First-principles data

Calculations on the gas-phase reaction SnH3(NEtMe) → SnH3(NHMe) + C2H4 with ωB97M-V//PBE0-D3(BJ) (remark: not checked against measurements) yield a HTS − H_reactants at 298 K, single step of 260.9 kJ mol⁻¹, a Δ‡G (one step, 298 K, 1 bar) of 261 kJ mol⁻¹, a Δ‡G (one step, 500 K, 1 bar) of 261 kJ mol⁻¹ and a Δ‡G (one step, 700 K, 1 bar) of 262 kJ mol⁻¹.